Computed values

## Al2O3 on As-terminated In0.5Ga0.5As(001), As atom (bonded to 3 As at 2.47 to 2.49 Å; 0.1 Å from the defect's centre; 8.4 Å into the In0.5Ga0.5As from the interface) at a Ga vacancy (charge +1; 8.4 Å into the In0.5Ga0.5As from the interface) in a stack
PBEsol ΔSCF on HSE06 geometries results
remark: atoms' shifts narrowly missed their lab check; one small model of the interface; the alloy is an ordered stand-in; atoms move off their sites
defect-induced shift in the As 3d binding energy of the same atom: 1.17 eV
initial-state term of ΔE<sub>B</sub>(As 3d) relative to the same atom in the defect-free model: 1.21 eV
screening part of the defect-induced As 3d core-level shift (same atom, with vs. without the defect): -0.04 eV

## zinc-blende GaAs (space group F-43m), Mg on Ga's site next to a vacancy of As, charge -2, atom: As with 3 Ga at 2.42 to 2.43 Å and 1 Mg at 2.61 Å, 2.6 Å from the defect
r²SCAN ΔSCF results
remark: such values missed their lab check; one k-point can split like atoms by about 0.3 eV
E<sub>B</sub>(As 3d) − E<sub>B</sub>(As 3d, perfect crystal): -0.89 eV
As 3d initial-state CLS vs. defect-free bulk: -0.93 eV
final-state relaxation contribution to the As 3d BE shift from the perfect-lattice value: 0.04 eV